We ran r2SCAN+rVV10 on MgCd₂Sb₂ (space group P4₂/nmc, no. 137) and found that its computed band gap Eg is 0.36 eV. In the lab, LiLuF4 (scheelite, I41/a) shows a band gap of 11.0 eV. We ran r²SCAN on lithium lutetium fluoride (space group P2₁/c, no. 14) and found that its computed band gap Eg is 7.71 eV. We ran HSE on GeSiS₃ (space group P2₁/c, no. 14) and found that its computed band gap Eg is 2.89 eV. We ran r²SCAN on zinc metagermanate (space group P1, no. 1) and found that its computed band gap Eg is 2.43 eV. We ran r²SCAN on Sr8MnGe (space group P4/nmm) and found that its computed band gap Eg is 0.00 eV. We ran DD-RSH-CAM with spin-orbit coupling on MnRhZr₂Te₂ (space group P4̄m2, no. 115) and found that its computed band gap Eg is 0.75 eV. We ran HSE on Y₃AgCuAuTe₆ (space group P1, no. 1) and found that its computed band gap Eg is 0.97 eV. We ran r²SCAN on WMoTe4 (space group Pmma) and found that its computed band gap Eg is 1.04 eV. We ran r²SCAN on Ta2Fe4InGa (space group P4/mmm) and found that its computed band gap Eg is 0.00 eV. We ran r²SCAN on CaPtGe (space group P213) and found that its computed band gap Eg is 0.00 eV. We ran HSE on KYMg₂S₄ (space group R3̄m, no. 166) and found that its computed band gap Eg is 3.69 eV. When NiAlSi (space group P4₂/mmc, no. 131) is calculated with r²SCAN, the computed band gap Eg is 0.00 eV. We ran DD-r2SCANH with spin-orbit coupling on nowackiite (Cu₆Zn₃As₄S₁₂) and found that its computed band gap Eg is 1.53 eV. When ZrNbO₃N (space group P2₁/c, no. 14) is calculated with HSE, the computed band gap Eg is 3.18 eV. We ran DD-RSH-CAM with spin-orbit coupling on NH₄In₄I₅ (space group Cmm2, no. 35) and found that its computed band gap Eg is 2.05 eV. We ran r²SCAN on PtAu₄ (space group R3̄m, no. 166) and found that its computed band gap Eg is 0.00 eV. When ThSi₃O₈ (space group C2/m, no. 12) is calculated with HSE, the computed band gap Eg is 6.25 eV. When BaGa₃AlThN₆ (space group P1, no. 1) is calculated with r²SCAN, the computed band gap Eg is 2.60 eV. We ran HSE on Li₂BaSiS₄ (space group I4̄2m, no. 121) and found that its computed band gap Eg is 3.71 eV. We ran r²SCAN on Ti2Ta2PtC3 (space group P63/mmc) and found that its computed band gap Eg is 0.00 eV. We ran G0W0 with spin-orbit coupling on ordered Hf₀.₅Ti₀.₅OS (space group P2₁, no. 4) and found that its computed band gap Eg is 2.69 eV. When winstanleyite (titanium tellurite) is calculated with HSE06+D3, the computed band gap Eg is 4.14 eV. We ran r2SCAN+rVV10 on LiAgBeSiTe4 (space group I-4) and found that its computed band gap Eg is 1.66 eV. We ran HSE on SrLa₂Nb₂WO₁₂ (space group P2₁/c, no. 14) and found that its computed band gap Eg is 5.35 eV.